Simulation summary

tetragonal Cs2HgPdCl6 (I4/mmm, no. 139) by r²SCAN+rVV10 => net spin moment 0.00 μB per atom